Calculated properties

w-AlN, Zr substituting for Al, net charge +1 per defect, number density 1 x 10^20/cm^3, scattering by free charge carriers excluded; HSE06 (partly with r2SCAN force constants) + T-matrix and Boltzmann transport (remark: the same calculation in r2SCAN missed its lab check on dopants that give free carriers; the defect's scattering is probably a little low); mean phonon-defect scattering rate from the force-constant change alone (2 THz) 0.52 ns⁻¹; mean phonon-defect scattering rate from the force-constant change alone (3 THz) 3.0 ns⁻¹; mean phonon-defect scattering rate from the force-constant change alone (4 THz) 12 ns⁻¹; mean phonon-defect scattering rate from the force-constant change alone (6 THz) 95 ns⁻¹; mean phonon-defect scattering rate from the force-constant change alone (8 THz) 64 ns⁻¹; mean phonon-defect scattering rate from the force-constant change alone (12 THz) 26 ns⁻¹
interstitial O in amorphous Ga-Zn oxide (Ga:Zn = 5:1), at a site where it rests at charge 0 as a peroxide ion, with O bonded to Ga at 2.06 Å, Ga at 2.07 Å, and O bonded to Ga at 1.93 Å, Ga at 2.06 Å, Fermi level at the conduction band minimum, against ½O2; DFT-r2SCAN (remark: a learned potential made the glass; not checked against measurements, and a related check on crystals missed; a single hole may be bound too weakly; one site in one model); formation energy (charge -1) -0.51 eV
the reaction CO2* → CO* + O* on Si-terminated Mo3Si(110); harmonic transition-state theory on r2SCAN+rVV10//rev-vdW-DF2 (remark: the same calculation in rev-vdW-DF2 missed its lab check on barriers); log10 of the forward rate constant in s⁻¹ (200 °C) 9.6; log10 of the forward rate constant in s⁻¹ (300 °C) 10.3; log10 of the forward rate constant in s⁻¹ (400 °C) 10.9; log10 of the backward rate constant in s⁻¹ (300 °C, per site at unit coverages) -0.5; log10 of the reaction probability per collision from the gas (300 °C) -2.3
initially clean Ni(100) after adsorption of 16.7 H atoms per nm², removal of one surface atom as Ni(g), 0.96 nm² slab cell; RPBE//r2SCAN+rVV10 (remark: not checked against measurements; an upper bound; its electronic state is in doubt); removal energy (at the easiest site found, with any ligands taken from the surface) 4.70 eV
Pca2_1 HfO2 (001) slab in vacuum (6 cation layers), polar along c, added Cl⁻/H⁺ ion pairs at 1 per 26 Å² cell, anion on the positive face and cation on the negative; r2SCAN+rVV10 (remark: not checked against measurements); mean bond length of O bound to 2 cations (at the polarization's negative face) 2.00 Å; mean Bader charge of O bound to 2 cations (at the polarization's negative face) -1.25 e; mean bond length of O bound to 3 cations (at the polarization's negative face) 2.16 Å; mean Bader charge of O bound to 3 cations (at the polarization's negative face) -1.35 e; mean bond length of OH bound to 2 cations (at the polarization's negative face) 2.16 Å; mean Bader charge of OH bound to 2 cations (at the polarization's negative face) -0.67 e
(Mg, Ta)-codoped w-AlN with Mg on 16.7% and Ta on 8.33% of cation sites, (0001) film, equibiaxial strain +3%, one SQS realization, cell contents Al36Mg8Ta4N48; DFT (LDA) (remark: not checked against measurements); lattice constant a 3.258 Å; lattice constant c 4.830 Å
SiH2N(C(CH3)(NCH3))(CH3)* → SiHN(C(CH3)(NCH3))(CH3)* + H* on the Cu(111) surface; rev-vdW-DF2 (remark: not checked against measurements); reaction energy (each species adsorbed separately) 0.23 eV
tellurantimony (Sb2Te3), C substituting for Sb; DFT-HSE06 (remark: this method missed its lab check); highest stable charge 1 e; lowest stable charge -1 e
amorphous indium gallium oxide with an atomic In:Ga ratio of 3:1, O atom (bonded to 1 In and 2 Ga; 3.04 Å from the defect) at an O vacancy (charge 0; the missing O was bonded to 1 In and 2 Ga; nearest metals Ga at 1.6 Å, Ga at 1.9 Å, In at 2.0 Å, Ga at 3.2 Å and In at 3.2 Å); HSE06 on r2SCAN geometries (remark: such values missed their lab check; a learned potential made the glass); quadrupole coupling C_Q of ¹⁷O 4.52 MHz
a-In–Ga–Zn–O with cation ratio In:Ga:Zn = 1:2:1, In atom (bonded to 6 O; 3.89 Å from the defect) at interstitial H (charge -1; as a hydroxyl; nearest metals Zn at 2.3 Å, Zn at 2.4 Å, Ga at 2.5 Å, In at 2.7 Å and In at 3.0 Å); HSE06 on r2SCAN geometries (remark: such values missed their lab check, which had only other elements; a learned potential made the glass; metals trap two of the electrons, and in HSE06 such forms are almost never as stable as charge +1; the sign means little, as η is near 1); quadrupole coupling C_Q of ¹¹⁵In -235 MHz
β-Si3N4(0001) with 6.0 NH2 and 6.0 NH per nm², reaction N-Hf(C5H5)(NMe2)2* + NH3 → N-Hf(C5H5)(NH2)(NMe2)* + HNMe2 (co-reactant's ligand exchange; following N-H* + HfCp(NMe2)3 → N-Hf(C5H5)(NMe2)2* + HNMe2; the grafted Hf is bonded to one NH of the surface), 1.50 nm² cell; HSE06-D3(BJ)//r2SCAN+rVV10 (remark: not checked against measurements); adsorption energy before reaction (negative if bound) -0.34 eV; reaction energy (from the separated reactants to the separated products) 0.08 eV; reaction energy (from the separated reactants to the separated products, at the best site found) -0.18 eV; reaction energy (from the separated reactants to the adsorbed products, before desorption) 0.11 eV; desorption energy of the gaseous product -0.03 eV
gas-phase dissociation SnCpCl3⁻ → SnCpCl2⁻ (rearranged) + Cl; ωB97M-V//ωB97X-D3(BJ) (remark: not checked against measurements); dissociation energy at 0 K 1.91 eV
otherwise clean Si(001)-(2×1) surface, reaction SiH3* → SiH2* + H* (decomposition of an adsorbed fragment; the group's H moves to a surface Si atom that is three or more bonds from its site, and its Si atom bonds to a surface Si atom that is two bonds from its site) at the two atoms of one dimer (Ge-SiH3 and Ge-H), in-plane supercell area 2.36 nm²; rev-vdW-DF2//r2SCAN+rVV10 (remark: r2SCAN+rVV10 missed its lab check on barriers; a bare dimer is flat rather than buckled in some state; a lower path may exist; a spin crossing wasn't calculated); activation barrier 0.98 eV; reverse barrier 1.37 eV
pristine RuAl (110) facet, C atom (bonded to H and 2 C, and to Ru of the surface; one of 2 alike) of intact adsorbed (2,4-dimethylpentadienyl)(ethylcyclopentadienyl)ruthenium, surface concentration Γ = 1.00 nm⁻²; r2SCAN on r2SCAN+rVV10 geometries (remark: partly dissociated, with a bond stretched by over 18%); Bader charge of C (ground state) -0.22 e; Bader charge of C (with the core hole, counting its charge) -1.21 e; adsorbate's gain of Bader electrons with the core hole (which overstates the charge transfer) 0.86; range of the initial-state C 1s shifts over the like atoms (highest less lowest) 0.06 eV
Pt (111), bare, reaction HfCl4 → HfCl3* + Cl* at a full inhibitor layer of butanethiol (bound by BuSH → C4H9S* + ½ H2; 5.4 per nm²), less one molecule per cell,, A = 1.67 nm², P = 10 Pa; transition-state theory on optB88-vdW//r2SCAN+rVV10 (remark: not checked against measurements; from a constrained structure, not a true saddle; the inhibitors move aside, over an unknown barrier; the product can fall back, so it assumes a further step that takes 1 s; the top may be a constrained point on the way into the layer; with estimated vibrations); log10 of the net rate per site in s⁻¹, ignoring competing reactions (150 °C) -2.9; log10 of the net rate per site in s⁻¹, ignoring competing reactions (250 °C) -4.8; log10 of the net rate per site in s⁻¹, ignoring competing reactions (350 °C) -5.9
MgO (Fm-3m), In substituting for Mg, net charge +1 per defect, number density 1 x 10^20/cm^3, scattering by free charge carriers excluded; HSE06 (partly with r2SCAN force constants) + T-matrix and Boltzmann transport (remark: the same calculation in r2SCAN missed its lab check on dopants that give free carriers); lattice thermal conductivity at 300 K (with only the defect's mass change) 44.5 W/(m K)
a-InGaZnO4 obtained at a quenching rate of 3 K ps⁻¹, Ga atom (bonded to 4 O; 3.73 Å from the defect) at interstitial H (charge -1; as a hydroxyl; nearest metals Ga at 2.4 Å, Ga at 2.5 Å, Zn at 2.5 Å, Ga at 2.8 Å and In at 2.8 Å); DFT-r2SCAN (remark: not checked against measurements; a learned potential made the glass; the structure isn't a minimum in HSE06; metals trap two of the electrons, and in HSE06 such forms are almost never as stable as charge +1; includes a lasting rearrangement of the glass; without the cell's charged background, about 0.2 eV higher per unit of positive charge; with the core hole its sign may differ); initial-state Ga 1s binding-energy shift (relative to its element's mean in the defect-free film) -0.52 eV; initial-state Ga 1s binding-energy shift (relative to the same atom without the defect) 0.04 eV
O interstitial in amorphous In2O3, at a site where it rests at charge 0 as a peroxide ion, with O bonded to In at 2.18 Å, In at 2.49 Å, In at 2.54 Å, and O bonded to In at 2.11 Å, In at 2.36 Å, In at 2.45 Å; HISS (remark: a learned potential made the glass; not checked against measurements, and a related check on crystals missed; one site in one model); transition level below conduction band (0/-2) 1.46 eV; transition level above valence band (0/-2) 1.37 eV
Si32C16O48H32 model of organosilicate glass (SiCOH) in which one bridge in four is CH2, one CO2 molecule, bottleneck site of one cell, centred 1.58 Å from the nearest atom of the original gas-free glass, encircled by 8 Si, 2 C and 6 O ring atoms, nearest contact oxygen to hydrogen at 2.32 Å; transition-state theory on r2SCAN+rVV10 (remark: not checked against measurements; the glass is a bond-switching model; uncertain by an order of magnitude or more; a real film may be far more permeable); log10 of the permeability in mol/(m s Pa) (that cell's, dilute gas, 200 °C) -19.4; log10 of the permeability in mol/(m s Pa) (that cell's, dilute gas, 400 °C) -18.1
gas-phase reaction Si(vinyl)Cl3 → SiHCl3 + C2H2; transition-state theory on PBE0-D3(BJ) (remark: not checked against measurements); log10 of the high-pressure rate constant in s⁻¹ (200 °C) -28.2; log10 of the high-pressure rate constant in s⁻¹ (300 °C) -21.0; log10 of the high-pressure rate constant in s⁻¹ (400 °C) -15.8
symmetric Σ17(334)[1-10] tilt boundary in face-centered cubic gold; DFT-r2SCAN (remark: a lower structure may exist; may depend on the cell's size); shortest Au-Au distance 2.79 Å
H-terminated Si(111) (one H per surface Si atom), etch step (*Si)SiF3 + HF(g) + H2O(g) → *SiH + H2O(g) + SiF4(g) (HF breaking the last Si-Si back bond, with H2O as the proton's relay), A_cell = 1.15 nm²; r2SCAN+rVV10; lower bound on the transition state's imaginary frequency 241 cm-1
beta-Ga2O3, Fe substituting for Ga, Ga site, CN = 6 (O), d_avg = 2.00 Å, M = 4 μB (q = +1), 5 μB (q = 0); DFT-HSE06 (remark: the spin is unsure; the host also self-traps holes; such energies were too low in their lab check); vertical photoionization energy (hole release from charge +1) 1.83 eV
gas-phase reaction LaCp2(NMe2) → LaCp2 + NMe2; CCSD(T)//PBE0-D3(BJ) (remark: not checked against measurements; a large T1 diagnostic); bond dissociation enthalpy at 298 K 346.8 kJ/mol
gas-phase fragmentation of the TaH2Cl2⁻ anion to TaH2Cl⁻ and atomic chlorine; ωB97M-V//ωB97X-D3(BJ) (remark: not checked against measurements; a ground state's spin is unsure); dissociation energy at 0 K 5.44 eV
hcp Ru(0001) / L10 TiAl(101) junction, stacking listed from the bottom, 4:2 coincidence supercell, up to 2.7% strain, close-packed rows aligned; DFT-r2SCAN (remark: this method missed its lab check; an idealized interface); work of adhesion (between the lower Ru and the upper TiAl) 5.01 J/m²
(Zn, Ti)-codoped w-Al0.67Sc0.33N with Zn on 8.33% and Ti on 8.33% of cation sites, zero stress, one Al24Sc16Ti4Zn4N48 special quasirandom structure (SQS), single-domain; DFT-r2SCAN (remark: not checked against measurements; functionals disagree widely); piezoelectric constant e33 2.87 C/m²
rutile GeO2 (P42/mnm), Cu substituting for Ge, charge -1, spin 1, about D2h symmetry, nucleus: Ge with 6 O at 1.84 to 1.92 Å, 2.85 Å from the atom with the most spin, mean of 2 alike; PBEsol on HSE06 geometries; quadrupole coupling eQVzz/h of ⁷³Ge -21.8 MHz; net spin on the atom (in its Voronoi cell) 0.001 electrons
Cu2O(100) surface bearing 5.6 bridging OH groups per nm², representing the native oxide of copper, reaction [C5H7O2]* + Ru(tmm)(CO)3 → [C5H7O2]Ru(tmm)(CO)2* + CO (Ru(tmm)(CO)3 = tricarbonyl(trimethylenemethane)ruthenium) at a full inhibitor layer of acetylacetone (enol) (bound by Hacac + OH* → C5H7O2* + H2O; 2.8 per nm²), in-plane cell area 1.43 nm²; optB88-vdW//r2SCAN+rVV10 (remark: not checked against measurements); reaction energy (from the separated reactants to the adsorbed products) 0.81 eV
single Cu adatom on fcc Co(100); RPBE; distance to the nearest Co atom (at the easiest hop's saddle) 2.37 Å; height above the clean surface's outermost atom (at the easiest hop's saddle) 1.95 Å; Bader charge (at the easiest hop's saddle) -0.04 e; magnitude of its Hirshfeld spin moment (at the easiest hop's saddle) 0.06 μB
otherwise H-covered 4H-SiC(0001) with bilayer steps, reaction C2H2(g) → C2H2* (addition to dangling bonds; one C atom bonds to each site) at two neighbouring atoms of a step's edge (bare C and bare C), 2.62 nm² cell; ωB97M-V//r2SCAN+rVV10 (remark: r2SCAN+rVV10 missed its lab check on barriers; a spin crossing wasn't calculated); activation barrier (from the adsorbed state) 0.48 eV; transition-state energy (relative to the separated reactants) 0.23 eV; reverse barrier 4.56 eV; overall barrier (largest rise from any state to a later one) 0.48 eV
hydroxylated monoclinic ZrO2(-111) facet bearing 4.5 bridging OH groups per square nanometer, reaction Ru(EtCp)(NC4H4) → Ru(NC4H4)* + EtCp* (Ru(EtCp)(NC4H4) = (ethylcyclopentadienyl)(pyrrolyl)ruthenium), in-plane cell area 1.33 nm²; optB88-vdW//r2SCAN+rVV10 (remark: not checked against measurements); reaction energy (from the separated reactants to the adsorbed products) 1.03 eV